Calculated properties

[RPBE//r²SCAN+rVV10] fluorinated beta-Ga2O3(010), 11.6 F/nm², reaction Ga* + 3 F* + 2 Zn(C2H5)2(g) → Ga vacancy + GaF(C2H5)2(g) + 2 ZnF(C2H5)(g) at a top Ga atom (originally bonded to 3 F and 2 O), A = 1.37 nm² per surface cell (remark: r2SCAN+rVV10 missed its lab check on which materials etch; the surface is metastable, as it has a lower form): overall energy of reaction per atom etched = 1.34 eV
[optB88-vdW//rev-vdW-DF2] Ni(PF3) adsorbed on Ni/Si-terminated NiSi(111) (remark: the same calculation in rev-vdW-DF2 missed its lab check): formation energy taking Ni(s), HF(g), PH3(g) and H2(g) as the reference states = -3.66 eV
[r²SCAN+rVV10] hydrogenated amorphous silicon nitride (SiN:H) with 20% H (modelled as Si44N62H26), one H2O molecule, at one cell's lowest site, centred 2.06 Å from the nearest atom of the undisturbed glass, closest contact H to H 1.69 Å (remark: not checked against measurements; the glass is a bond-switching model; for the intact gas, which may also react with the glass): insertion energy (from the gas phase, negative when bound) = -0.69 eV, ZPE correction to E_sol = 0.10 eV
[r²SCAN+rVV10] (11-20) slab in vacuum with 10 cation layers cleaved from bulk wurtzite AlN (space group P6_3mc), no adsorbates (remark: not checked against measurements; the k-mesh can miss a band edge): mean IE of the two faces = 6.11 eV, electron affinity averaged over both surfaces = 2.39 eV, theoretical band gap (counting any surface states) = 3.72 eV
[r²SCAN] 4H-carborundum in #186, O interstitial paired with As substituting for Si, 4H phase, q = +1, Si and C lattice sites with 4 Si–C distances of 1.88–1.89 Å and 4 C–Si distances of 1.88–1.90 Å, respectively (remark: such values missed their lab check): initial-state C 1s core-level binding energy shift relative to the pristine crystal for an atom 1.0 Å from the defect center = 2.12 eV, initial-state C 1s core-level binding energy shift relative to the pristine crystal for an atom 2.3 Å from the defect center = 1.35 eV, initial-state Si 2p core-level binding energy shift relative to the pristine crystal for an atom 2.3 Å from the defect center = 0.53 eV, initial-state Si 2p core-level binding energy shift relative to the pristine crystal for an atom 2.5 Å from the defect center = 0.46 eV, initial-state C 1s core-level binding energy shift relative to the pristine crystal for an atom 2.6 Å from the defect center = 1.29 eV, initial-state Si 2p core-level binding energy shift relative to the pristine crystal for an atom 2.6 Å from the defect center = 0.25 eV
[ωB97M-V/SMD//B3LYP-D4] OH⁻ attack on a MoO2(OH)-OMoO2OH cluster representing MoO3 with Mo–O bond rupture in aqueous medium, hydrolytic pathway, 1 M etchant, 3 added explicit waters (remark: this method missed its lab check; the metal has fewer neighbors than in many solids, so may react far more easily than its film; the metal may hold too few waters; ωB97M-V's barriers on metals are below measured ones; forms with a further bridge, which can be much lower, were left out): gas-phase electronic contribution to the activation free energy at 25 °C = 28.5 kJ mol⁻¹, contribution of implicit solvation to the free energy of activation at 25 °C = 9.5 kJ mol⁻¹, ZPE correction to the activation free energy at 25 °C = -11.3 kJ mol⁻¹, thermal correction to ΔH‡ at 25 °C (ZPE not included) = 1.9 kJ mol⁻¹, −TΔS‡ at 25 °C = -4.0 kJ mol⁻¹
[r²SCAN] non-crystalline Ga-Zn oxide of metal composition Ga:Zn = 1:5, O atom (bonded to 1 Ga and 3 Zn; to 1 Ga and 2 Zn without the defect; 3.61 Å from the defect) at an O vacancy (charge +2; the missing O was bonded to 1 Ga and 3 Zn; nearest metals Zn at 2.3 Å, Zn at 2.4 Å, Ga at 2.7 Å, Zn at 2.7 Å and Zn at 3.2 Å) (remark: not checked against measurements; a learned potential made the glass; without the cell's charged background, about 0.2 eV higher per unit of positive charge; with the core hole its sign may differ): ΔEB(O 1s, initial state) with respect to the pristine-film O average = 0.02 eV, initial-state O 1s core-level binding energy shift relative to the same atom in the defect-free structure = 0.42 eV
[ωB97M-V//ωB97X-D3(BJ)] the gas-phase dissociative electron attachment e⁻ + ZnMe(OPh) → Zn(OPh) + CH3⁻ (remark: not checked against measurements): Eth (thermochemical, 0 K) = 3.23 eV